Mg4Rh7P6 (Im-3m) by r2SCAN => E_f -0.84 eV/atom
Ir4B3H (I4/mcm), (112) surface by PBEsol (remark: perhaps lowered by a distortion) => surface formation energy 0.45 J/m^2
rhombohedral Li4Bi3SbSe8 (R-3m) by r²SCAN+rVV10 => magnetic moment 0.00 μ_B/atom
orthorhombic HfZr3N (Pmn21) by r2SCAN => crystallographic density Dx 8.06 g/cm3, energy relative to the most stable decomposition products 17 meV/atom, cohesive energy of the solid 6.47 eV/atom, N(EF) 0.61 per eV per atom